Computed values

compound; space group; method; remark; ΔHf [eV per atom]
Mo4S3Te5; Cm; r2SCAN+rVV10; -; -0.6
ordered Mg0.75Cd0.25F2; Amm2; SevenNet-l3i5 (machine-learned potential); -; -3.2
Au1 Bi1 O2; P4mm; r²SCAN; doubtful: it includes the strain energy of another functional's geometry; -0.4
Ta2NbN3; P3; GGA-PBEsol; -; -1.4